Compound, Symmetry, System, Method, Remark, Result
monoclinic ZrO2, -, Sr_{Zr}, "r2SCAN, against HSE06's band edges", -, donor ionisation energy (EC − ED) 4.79 eV; deepest defect level measured from the nearest band edge 1.28 eV
Y3C2, P-3m1, -, r2SCAN+rVV10, -, crystal density 4.60 g/cm³; signed distance to the hull of all other phases (positive above) 13 meV per atom; atomization energy per atom 6.12 eV/atom; Fermi-level density of states 0.35 per eV per atom
BiTeS, P2_1/c, -, r2SCAN+rVV10, -, ΔEf -0.20 eV/atom
LaBiV2O8, I-4m2, -, HSE, -, calculated minimum direct band gap 4.81 eV; crystal density 5.43 g/cm³; signed distance to the hull of all other phases (positive above) 6 meV per atom
Tm3Ru2Cd, P4/mmm, "neutral Tm vacancy, Tm-rich", r²SCAN, -, E_form 3.43 eV
Ba3Al2P4, C2/c, H_{i}, "the study of a defect (r2SCAN+rVV10, against HSE06's band edges)", -, mid-gap defect formation energy in the most favourable chemical-potential limit 0.94 eV
TiNiSi-type MnCoSi(101) slab, -, -, r²SCAN, "on (101), next to Co and Mn", final-state energy for H2 dissociation onto adjacent sites (r2SCAN) -0.91 eV
beta-Y5Mg24, -, -, r²SCAN, the magnetic order is undecided, maximum on-site magnetic moment 0.13 Bohr magnetons; magnetization 0.01 T; Fermi-level spin polarization magnitude 11 %